Task: estimate the r²SCAN result for ordered Cs0.5K0.5Te0.5Se0.5 in P3m1.
Answer: atomic volume 44.8 Å³/atom

Q: What does rVV10 give for MnPdO4 in C2/m (remark: not the ground state)?
A: The atomic volume is 11.2 Å³/atom.

Task: estimate the GGA-PBEsol result for V2W2BC3 in Cm.
Answer: atomic volume 9.4 Å³/atom

Q: What does LDA+U give for lutetium copper oxide (LuCuO3) in R-3c?
A: The atomic volume is 9.9 Å³/atom.